Calculated properties

clean (110) facet of W, reaction HfCpCl3 → C5H4Cl3Hf* + H* (by C-H scission; HfCpCl3 = trichloro(cyclopentadienyl)hafnium) at a full inhibitor layer of butanethiol (bound by BuSH → C4H9S* + ½ H2; 6.1 per nm²), surface cell area 1.48 nm², p = 10 Pa | transition-state theory on r²SCAN+rVV10 (remark: not checked against measurements; from a constrained structure, not a true saddle; the inhibitors move aside, over an unknown barrier; with estimated vibrations) | log10 of the frequency factor for reaction of the adsorbed molecule in s⁻¹ at 250 °C 12.2 | log10 of the rate constant from the adsorbed state in s⁻¹ at 250 °C -35.0
clean (100)-oriented TiN surface, tricarbonyl(cycloheptatriene)molybdenum adsorbed on a full inhibitor layer of 3-hexyne (bound by hexyne → C6H9* + ½ H2; 2.8 per nm²), 1.78 nm² periodic slab model | rev-vdW-DF2//r²SCAN+rVV10 (remark: not checked against measurements) | molecular adsorption energy (negative if bound) -0.46 eV